When CsTl$_2$Cl$_6$ in Fd$\bar{3}$m, no. 227 is calculated with HSEsol, the cell volume per atom is 37 Å^3/atom.

When bismuth copper oxytelluride (BiCuOTe) in P4/nmm, no. 129 is calculated with HSE06, the calculated minimum vertical gap between the valence and conduction bands is 0.78 eV and the density is 8.88 g/cm3.

We ran r²SCAN on Y$_2$Rh$_3$Ir$_3$B in R3m, no. 160 and found that its density is 13.00 g/cm3, its energy above the lowest-energy combination of other phases is 14 meV atom⁻¹, its cohesive energy (E$_{coh}$) is 6.53 eV per atom and its density of states at the Fermi level is 0.50 per eV per atom.

We ran PBE on Na$_5$I$_4$Cl in Cmc2$_1$, no. 36 and found that its net spin moment is 0.0 μ_B/atom.

When MnFeAlO$_4$ in Imma, no. 74 is calculated with r²SCAN+U, the net spin moment is 0.0 μ_B/atom.

We ran r²SCAN on LiCo2Sn in Fm-3m and found that its formation enthalpy is 0.1 eV per atom.

We ran r²SCAN on Ba$_2$CaGa$_2$Al$_2$ in Immm, no. 71 and found that its net spin moment is 0.0 μ_B/atom.

When Zr$_2$TiO$_3$S$_3$ in P31m, no. 157 is calculated with r²SCAN+D4, harmonic, the r2SCAN-calculated lowest optical vibrational frequency at Γ (minus sign for imaginary modes) is 83 cm-1, the r2SCAN frequency of the highest-lying Γ phonon before the LO-TO correction is 500 cm-1, the min. cell-doubling phonon freq. (r2SCAN, imaginary as negative) is 33 cm-1, the r2SCAN most negative phonon frequency (0 if no imaginary modes) is 0 cm-1, the highest phonon frequency calculated with r2SCAN is 551 cm-1 and the r²SCAN mean phonon frequency is 296 cm-1.

We ran r²SCAN+rVV10 on K2TeI6 in P4/mnc and found that its density is 4.32 g/cm3, its energy above the lowest-energy combination of other phases is 15 meV atom⁻¹ and its cohesive energy (E$_{coh}$) is 2.29 eV per atom.

When Tl$_2$PtF$_6$ in Fm$\bar{3}$m, no. 225 is calculated with r²SCAN, the density is 7.57 g/cm3, the energy above the lowest-energy combination of other phases is 12 meV atom⁻¹ and the cohesive energy (E$_{coh}$) is 3.53 eV per atom.

We ran PBE on MnPt$_3$Si in P4/nmm, no. 129 and found that its cell volume per atom is 15 Å^3/atom.

When LaZr$_2$Zn$_6$ in P6/mmm, no. 191 is calculated with r²SCAN (remark: the magnetic order is undecided), the maximum on-site magnetic moment is 0.23 μB, the magnetic polarization J is 0.06 T, the magnitude of the spin polarisation P at the Fermi energy is 22 % and the energy change from FM to the most stable non-FM ordering is 3 meV per magnetic atom.

When Na2H(BH4) in I-42d is calculated with HSE06, the calculated bandgap is 5.5 eV.

When beryllium molybdate (BeMoO$_4$) in I$\bar{4}$, no. 82 is calculated with r²SCAN+U, the formation enthalpy is -2.3 eV per atom.

We ran r²SCAN+U fit to orders, Monte Carlo on Mn$_3$CrO$_6$ in Ia$\bar{3}$, no. 206 (transition: Curie) and found that its T$_C$ (energy-mapping method) is 112 K.

We ran r²SCAN on Li$_3$AgC$_4$ in R32, no. 155 and found that its density is 2.77 g/cm3, its energy above the lowest-energy combination of other phases is 319 meV atom⁻¹ and its cohesive energy (E$_{coh}$) is 4.53 eV per atom.